Computed values

GFN1-xTB (tight binding) run on In₆SbAs₅ in P3m1, no. 156, -1% [0001] uniaxial strain finished: energy relative to the unstrained cell = 0.448 meV/atom, uniaxial stress, positive in tension = -0.474 GPa